When a surface Ru atom (bonded to H, 6 Al and 4 Ru; level with the adsorbate-free surface's top heavy atom) beside intact adsorbed SiH3(NiPr2) on bare RuAl (110) substrate (adsorbed at an areal density of 1.00/nm²) is calculated with r²SCAN on r²SCAN+rVV10 geometries (remark: at best metastable, as a reacted form is lower), the Q_Bader of Ru (ground state) is -1.72 e and the Q_Bader of Ru (final state, incl. core-hole charge) is -1.54 e.